Calculated properties

At the RPBE at r2SCAN's lattice level, C on O's site next to Ti on Hf's site in HfZrO4 (Pc) (polar orthorhombic phase, Hf and Zr in alternate (001) planes, charge +2, at a 3-fold site of O, C1 symmetry, local vibrational mode: the only one) (remark: its lab check passed, but had no case like this) shows a wave number within the harmonic approximation of 939 cm⁻¹.
According to RPBE//rev-vdW-DF2, NO_ad on the ruthenium (0001) facet already bearing Cp ligands at a surface density of 1.9 nm⁻² (simulation cell of 1.59 nm² in the surface plane) (remark: the same calculation in rev-vdW-DF2 missed its lab check on clean surfaces) has a ΔE_ads (negative for stable adsorption) of -2.21 eV.
According to PBEsol on HSE06 geometries, the Ti-Al pair (Ti_Hf–Al_Si) in zircon-type HfSiO4 (charge +2, spin 3/2, about C1 symmetry, nucleus: Si with 4 O at 1.60 to 1.66 Å, 3.52 Å from the atom with the most spin) has a Voronoi atomic spin population ρ of -0.003 electrons.
According to ωB97M-V//ωB97X-D3(BJ), the gas-phase dissociative ionization e⁻ + SiBr(NMe2)3 → SiBr(NMe2)2 + NMe2⁺ (rearranged) + 2 e⁻ (remark: not checked against measurements) has a thermodynamic threshold (T = 0 K) of 9.99 eV.
According to HISS, V_O in a-In-Ta-O (In:Ta = 5:1) (remark: a learned potential made the glass; not checked against measurements; single trapped electrons weren't searched, and may be lower in hybrids; some of its traps are shallow in r2SCAN, and may ionise in a larger cell; at some sites another trap is over 1 eV lower) has a site-to-site variation (standard deviation) of the +2/0 defect level of 0.64 eV and a standard deviation of the (+2/0) charge transition level over sites, after any downhill hop in each charge state of 0.66 eV.
At the RPBE//rev-vdW-DF2 level, SiBr3N(CH3)2 adsorbed on Si/Ti-terminated C54-TiSi2(131) (axes a < b < c) (remark: the same calculation in rev-vdW-DF2 missed its lab check; some starts fell apart, so it may be short-lived) shows a ΔE_ads (negative for stable adsorption) of -0.04 eV and a formation energy relative to CH4(g), NH3(g), SiH4(g), HBr(g) and H2(g) of -0.11 eV.
According to LAK on r2SCAN geometries, GaN in the P63mc structure containing 6.1×10²⁰ hafnium impurities per cubic centimeter on 1.39% of the gallium lattice positions (periodic dopants in charge state q = 0, undoped lattice parameters from r2SCAN, w/o SOC) (remark: not checked against measurements) has a centroid of the Hf d resonance in the conduction band with respect to the VBM of 4.81 eV, an offset from the valence band maximum to the low-energy edge of the hafnium d resonance in the conduction band of 4.64 eV, an E_top − E_VBM for the Hf d level in the conduction band of 5.07 eV, a Hf d-level occupancy (level in the CB) of 0.0 % and a dopant (Hf) contribution to the Hf d level within the conduction band (CB) of 46 %.
According to PBE0-D3(BJ)//ωB97X-D3(BJ), the ligand-exchange pathway from NiHCl + BH3 to NiH2 + BH2Cl in the gas phase (remark: not checked against measurements; a ground state's spin is unsure) has a heat of reaction ΔH at 298 K of 47.4 kJ/mol.